SiCl4 on Si-terminated Mo3Si(110) with 7.4 Br atoms per nm² preadsorbed, 1.35 nm² of surface per periodic cell by rev-vdW-DF2 → net QTAIM charge on the adsorbate -0.01 e, work function change upon adsorption, ΔΦ -0.04 eV, upper end of the adsorbate's harmonic vibrational spectrum 593 cm^-1